cubic CuPRu [F-43m] | SCAN | volume: 13 Å³/atom